DFT results

formula  space group  method  result
SrPd2SiAs  I4mm  r2SCAN  field gradient Vzz (As) 12.1 ×10²¹ V/m²; field gradient's asymmetry (As) 0.00; quadrupole coupling size (As) 91.0 MHz; highest NQR line (As) 45.5 MHz
RbLiTcBr6  P-31c  r2SCAN+rVV10  field gradient Vzz (Br) 32.9 ×10²¹ V/m²; field gradient's asymmetry (Br) 0.13; quadrupole coupling size (Br) 246 MHz; highest NQR line (Br) 123 MHz